1. monolayer SnO on TiSe2: r²SCAN+rVV10 unrelaxed work of adhesion 0.237 J m-2, equilibrium interlayer distance deq 3.527 Å, WF of the contact 5.519 eV, VL shift on addition of the two-dimensional layer -0.356 eV
2. monolayer WS2 on NiAl(110): r²SCAN+rVV10 unrelaxed work of adhesion 0.608 J m-2, equilibrium interlayer distance deq 2.507 Å, WF of the contact 4.814 eV, VL shift on addition of the two-dimensional layer -0.238 eV
3. monolayer ZrSe2 in contact with NiAl(110): r²SCAN+rVV10 unrelaxed work of adhesion 0.689 J m-2, equilibrium interlayer distance deq 2.46 Å, WF of the contact 4.889 eV, VL shift on addition of the two-dimensional layer 0.053 eV
4. monolayer HfS2 in contact with Bi(0001): r²SCAN+rVV10 unrelaxed work of adhesion 0.295 J m-2, equilibrium interlayer distance deq 3.158 Å, WF of the contact 4.220 eV, VL shift on addition of the two-dimensional layer 0.857 eV
5. monolayer MoSi2N4 in contact with TiN(110): r²SCAN+rVV10 unrelaxed work of adhesion 0.751 J m-2, equilibrium interlayer distance deq 2.651 Å, WF of the contact 3.078 eV, VL shift on addition of the two-dimensional layer 0.330 eV
6. monolayer Sb2Te3 in contact with Co(0001): r²SCAN+rVV10 unrelaxed work of adhesion 1.390 J m-2, equilibrium interlayer distance deq 2.257 Å, WF of the contact 5.093 eV, VL shift on addition of the two-dimensional layer -0.800 eV
7. monolayer Bi2Se3 in contact with Pt(111): r²SCAN+rVV10 unrelaxed work of adhesion 1.183 J m-2, equilibrium interlayer distance deq 2.281 Å, WF of the contact 5.857 eV, VL shift on addition of the two-dimensional layer -0.849 eV
8. monolayer SnS2 in contact with ZrN(100): r²SCAN+rVV10 (remark: the sheet didn't stay whole) unrelaxed work of adhesion 2.544 J m-2, equilibrium interlayer distance deq 2.58 Å, WF of the contact 2.162 eV, VL shift on addition of the two-dimensional layer 2.904 eV
9. monolayer TiS3 in contact with CoSi2(111): r²SCAN+rVV10 unrelaxed work of adhesion 0.430 J m-2, equilibrium interlayer distance deq 2.928 Å, WF of the contact 5.210 eV, VL shift on addition of the two-dimensional layer -0.209 eV
10. monolayer HfS2 in contact with RuO2(110): r²SCAN+rVV10 unrelaxed work of adhesion 0.329 J m-2, equilibrium interlayer distance deq 2.433 Å, WF of the contact 5.498 eV, VL shift on addition of the two-dimensional layer 0.024 eV
11. monolayer GeS in contact with Ga(010): r²SCAN+rVV10 (remark: the sheet didn't stay whole) unrelaxed work of adhesion 1.017 J m-2, equilibrium interlayer distance deq 2.418 Å, WF of the contact 4.836 eV, VL shift on addition of the two-dimensional layer -0.530 eV
12. monolayer BiOI in contact with Pb(100): r²SCAN+rVV10 unrelaxed work of adhesion 0.283 J m-2, equilibrium interlayer distance deq 3.555 Å, WF of the contact 3.996 eV, VL shift on addition of the two-dimensional layer 0.343 eV